Simulation summary

Calculations on Y4SbTe3 (space group Pm-3m, No. 221) with DFT (r2SCAN) yield a magnetization M of 0.0 Bohr magnetons per atom. Calculations on NaCa2C6S2 (space group R3m) with DFT (PBEsol) yield a magnetization M of 0.0 Bohr magnetons per atom. Calculations on BaThFe6Ir2Sb24 (space group R-3) with DFT (r2SCAN) yield a magnetization M of 0.0 Bohr magnetons per atom. With DFT (r2SCAN), we obtain for cubic ZrOS a magnetization M of 0.0 Bohr magnetons per atom. With r²SCAN+rVV10, we obtain for AcInGa (space group P63mc) a magnetization M of 0.0 Bohr magnetons per atom. Calculations on Li2LuCu2Te4 (space group P-3m1, No. 164) with r²SCAN+D4 yield a magnetization M of 0.0 Bohr magnetons per atom. With DFT (r2SCAN), we obtain for TiNb4N14 (space group Cmmm) a magnetization M of 0.0 Bohr magnetons per atom. Calculations on NH4In4IBr4 (space group P-4, No. 81) with r²SCAN+rVV10 yield a magnetization M of 0.0 Bohr magnetons per atom. With DFT (r2SCAN), we obtain for Mg2PbN (space group Cmcm, No. 63) a magnetization M of 0.0 Bohr magnetons per atom. Calculations on SrCa2PbSe4 (space group P4/mmm, No. 123) with DFT (r2SCAN) yield a magnetization M of 0.0 Bohr magnetons per atom. With DFT (r2SCAN), we obtain for W2MnCoB2 (space group Pmn21, No. 31) a magnetization M of 0.0 Bohr magnetons per atom. With r²SCAN+rVV10, we obtain for Ca2LaY5Te8 (space group C2/m) a magnetization M of 0.0 Bohr magnetons per atom. Calculations on PaNb3O10 (space group P6mm, No. 183) with r²SCAN+rVV10 yield a magnetization M of 0.0 Bohr magnetons per atom. With r²SCAN+rVV10, we obtain for ScOI (space group C2/m, No. 12) a magnetization M of 0.0 Bohr magnetons per atom. Calculations on Sn3IrF3 (space group R-3c) with DFT (r2SCAN) yield a magnetization M of 0.0 Bohr magnetons per atom. With DFT (r2SCAN), we obtain for CsRb5BaSi8O20 (space group Cm) a magnetization M of 0.0 Bohr magnetons per atom. Calculations on cubic CdO2 (space group Pa-3, No. 205) with DFT (r2SCAN) yield a magnetization M of 0.0 Bohr magnetons per atom. Calculations on Re2RhB (space group Cmcm) with DFT (r2SCAN) yield a magnetization M of 0.0 Bohr magnetons per atom. With DFT (r2SCAN), we obtain for CsNiTe (space group Pnma, No. 62) (remark: the magnetic order is undecided) a magnetization M of 0.0 Bohr magnetons per atom. With DFT (r2SCAN), we obtain for Mg8Cd2SeS9 (space group P3m1) a magnetization M of 0.0 Bohr magnetons per atom. With DFT (PBEsol), we obtain for BaAg3AlSi (space group P-6m2, No. 187) a magnetization M of 0.0 Bohr magnetons per atom. Calculations on Mo4RuAl6B4 (space group Immm, No. 71) with DFT (r2SCAN) yield a magnetization M of 0.0 Bohr magnetons per atom. With DFT (r2SCAN), we obtain for Pt2Ga (space group Fm-3m) a magnetization M of 0.0 Bohr magnetons per atom. Calculations on Dy2PS (space group R-3m) with DFT (r2SCAN) (remark: 4f moments left out) yield a magnetization M of 0.0 Bohr magnetons per atom. With DFT (r2SCAN), we obtain for PbHgO3 (space group P63/mmc) a magnetization M of 0.0 Bohr magnetons per atom. Calculations on K12WO6 (space group R-3, No. 148) with DFT (r2SCAN) yield a magnetization M of 0.0 Bohr magnetons per atom. Calculations on SrMg3Cd2 (space group P6/mmm, No. 191) with DFT (r2SCAN) yield a magnetization M of 0.0 Bohr magnetons per atom. With hybrid DFT (HSE06), we obtain for GaAlTeO6 (space group P42nm, No. 102) a magnetization M of 0.0 Bohr magnetons per atom. Calculations on K2SiN2 (space group Ibam, No. 72) with DFT (r2SCAN) yield a magnetization M of 0.0 Bohr magnetons per atom. With DFT (r2SCAN), we obtain for HgCd3 (space group Pm-3m, No. 221) a magnetization M of 0.0 Bohr magnetons per atom. Calculations on Li4Al3Ti3Nb5O25 (space group Cm) with DFT (r2SCAN) yield a magnetization M of 0.0 Bohr magnetons per atom. Calculations on CaZnSi7P2 (space group P21/m, No. 11) with hybrid DFT (HSE06) yield a magnetization M of 0.0 Bohr magnetons per atom.